Simulation summary

Compound, Space group, Case, Functional, Result
Li-Zr-Ir-Sn compound LiZrIrSn, "P4₂/mmc, tetragonal", -, DFT (r2SCAN), density of states within about 0.4 eV of the Fermi energy 0.399 states/eV per atom; ΔE relative to the F-43m configuration 305.8 meV/atom
NbMoSe₄ (niobium molybdenum selenide), "R3m, rhombohedral", -, GFN1-xTB (tight binding), density of states within about 0.4 eV of the Fermi energy 0.513 states/eV per atom
Ti-V-Rh compound TiVRh, "P2/c, monoclinic", at 20 GPa, optB88-vdW, density of states within about 0.4 eV of the Fermi energy 0.948 states/eV per atom
ZrB12, Fm-3m, +2% biaxial strain in the (001) plane, DFT (LDA), density of states within about 0.4 eV of the Fermi energy 0.104 states/eV per atom